First-principles data

According to ωB97M-V//ωB97X-D3(BJ), gaseous AuMe3 (name: trimethylgold) has a C 2p character of the vertically ionized orbital of 86 %, a C 2s character of the vertically ionized orbital of 7 % and an rms radius of the hole orbital for vertical ionization of 2.2 angstrom. At the ωB97M-V//ωB97X-D3(BJ) level, gaseous InCl2(OSiMe3) (name: dichloro(trimethylsiloxo)indium) shows a C 2p character of the vertically ionized orbital of 48 %, an O 2p character of the vertically ionized orbital of 32 %, a Si 3p character of the vertically ionized orbital of 6 %, a H 1s character of the vertically ionized orbital of 5 % and an rms radius of the hole orbital for vertical ionization of 1.9 angstrom. According to ωB97M-V//ωB97X-D3(BJ), gaseous InMe2(nPr) (name: dimethyl(propyl)indium) has a C 2p character of the vertically ionized orbital of 71 %, an In 5p character of the vertically ionized orbital of 11 %, a H 1s character of the vertically ionized orbital of 10 % and an rms radius of the hole orbital for vertical ionization of 2.1 angstrom. At the ωB97M-V//ωB97X-D3(BJ) level, gaseous MoPhF5 (name: pentafluoro(phenyl)molybdenum) shows a C 2p character of the vertically ionized orbital of 97 % and an rms radius of the hole orbital for vertical ionization of 1.8 angstrom. According to ωB97M-V//ωB97X-D3(BJ), gaseous In(allyl) (name: (allyl)indium) (remark: a structure keeps a stray imaginary mode) has a C 2p character of the vertically ionized orbital of 82 %, an In 5p character of the vertically ionized orbital of 13 % and an rms radius of the hole orbital for vertical ionization of 1.9 angstrom. At the ωB97M-V//ωB97X-D3(BJ) level, gaseous C4H2 (name: butadiyne) shows a C 2p character of the vertically ionized orbital of 97 % and an rms radius of the hole orbital for vertical ionization of 1.9 angstrom. At the ωB97M-V//ωB97X-D3(BJ) level, gaseous InCpMe (name: (cyclopentadienyl)(methyl)indium) shows a C 2p character of the vertically ionized orbital of 40 %, an In 5s character of the vertically ionized orbital of 33 %, an In 5p character of the vertically ionized orbital of 17 % and an rms radius of the hole orbital for vertical ionization of 2.2 angstrom. According to ωB97M-V//ωB97X-D3(BJ), gaseous RhCp(C2H4)(CO) (name: carbonyl(cyclopentadienyl)(ethylene)rhodium) has a C 2p character of the vertically ionized orbital of 66 %, a Rh 4d character of the vertically ionized orbital of 26 %, an O 2p character of the vertically ionized orbital of 5 % and an rms radius of the hole orbital for vertical ionization of 2.1 angstrom.